Compound; Symmetry; System; Functional; Remark; Result
rhombohedral LaGaO3; R-3c; Ag substituting for Ga, 1 in 8; r2SCAN+rVV10; -; energy of substitution 6.40 eV
potassium indium sulfide KInS; Cmcm; (001) face, 15.0-Å-thick slab; PBEsol; -; CBM depth below vacuum 2.92 eV
CaPdCuZn intermetallic; R3m; (11-20) face, 6.4-Å-thick slab; HSE06; doubtful; DOS within ~0.2 eV of EF 0.324 states/eV per atom
calcium gallium germanide Ca3Ga2Ge4; C2/m; In_Ge defect (next to 1 Ga and 2 Ge), site fraction 1/12; rev-vdW-DF2; doubtful: it includes the strain energy of another functional's geometry; energy of substitution 0.37 eV
scandium indium sulfide ScInS3; P2_1/m; freestanding sheet, 1-layer-thick film; GW (G0W0@r2SCAN); -; calculated min. direct gap 4.146 eV
BiSBr; P21/m; sheet, 3 layers; HSE06+D3; -; "avg. NN distance rNN 2.754 Å; separation of the outermost nuclei along the surface normal 15.99 Å; mean spacing of neighbouring layers 6.276 Å"
CsAcTe2; R-3m; -; r²SCAN; -; cell volume per atom 46.7 A^3/atom
Ge2SeTe; Pmc2_1; freestanding sheet, 3-layer stack; HSE06; doubtful: the cells may differ in a second way, such as a distortion that only some of them made, so their differences needn't come from the stated change; calculated band gap Eg 0.62 eV
Si4C3Ge; Pmn21; -; OFR2; -; DOS within ~0.4 eV of EF 0.124 states/eV per atom
Ag2BiSbO2S2; Imma; -; r2SCAN+D3(BJ); -; formation enthalpy -0.74 eV/atom
BaPt4Al4 intermetallic; -; (101)-cut slab, slab thickness of about 8 Å, surface indexed in the ordered cell; HSE06; doubtful; DOS within ~0.2 eV of EF 0.322 states/eV per atom
CuMoO4-III; P-1; (010) surface, 14.5 Å film; PBEsol; "not the ground state; doubtful: two programs disagree under PBEsol"; "DOS within ~0.2 eV of EF 0.245 states/eV per atom; largest single-site spin moment (m_max) 0.596 μ_B"
BaSrMg12Zn8 intermetallic; P-6m2; -; HSEsol; -; calculated band gap Eg 0.00 eV
Sr4Ag intermetallic; Pm-3m; H_i^0 defect, periodic cell with 35 atoms; r²SCAN; -; largest host-atom relaxation distance 0.247 Å
ZrTi3Zn8 intermetallic; P3m1; -; r²SCAN; -; "DOS within ~0.4 eV of EF 0.438 states/eV per atom; degree of spin polarisation around EF -7.21 %; largest single-site spin moment (m_max) 1.435 μ_B"
Mo2Si3C5(010) surface; Imm2; 22.9-Å-thick slab; HSE06; -; E_vac − EF 5.17 eV
2H-WTe2; P63/mmc; sheet, 2 layers; rev-vdW-DF2; -; directional harmonic mean hole mass ⟨1/mh*⟩⁻¹ 0.422 m_0
Cs2CuMnI5Cl; Fmm2; -; TM; doubtful: it includes the strain energy of another functional's geometry; formation enthalpy -1.09 eV/atom
La2AuSb4; P-4m2; -; HSE06; -; DOS within ~0.4 eV of EF 0.332 states/eV per atom
BaAg2SnSe3Te; P1; Hg substituting for Ag (site 1 of 2), 1 in 8; r²SCAN; -; energy of substitution 0.67 eV
zirconium platinum germanide Zr6PtGe2; P31m; -; mBEEF; -; DOS within ~0.4 eV of EF 0.974 states/eV per atom
LaZnPO(101) surface; P4/nmm; 10.9-Å-thick slab; PBEsol; -; CBM depth below vacuum 1.91 eV
TiFePt2 intermetallic; P4/mmm; Ni_Fe defect, site fraction 1/8; optB88-vdW; doubtful; "DOS within ~0.4 eV of EF 0.568 states/eV per atom; degree of spin polarisation around EF -74.05 %; total spin magnetic moment of the cell 12.85 μ_B; largest single-site spin moment (m_max) 2.374 μ_B"
YAuAgIn; F-43m; (110) surface, 4.9 Å film; r2SCAN+rVV10; -; DOS within ~0.2 eV of EF 0.525 states/eV per atom